Simulation summary

compound  functional  remark  barrier to pass through the sheet from where it lands (from above) [eV]  barrier to pass through the sheet from where it lands (from below) [eV]
one Na atom on free-standing monolayer 1H-WSe2 with one Se vacancy in the upper face  RPBE on r²SCAN+rVV10 geometries  not checked against measurements  6.32  5.71
one Co atom on free-standing monolayer 1T-PtS2 with one S vacancy in the upper face  r²SCAN+rVV10  not checked against measurements; assumes that the spin changes freely  2.05  1.53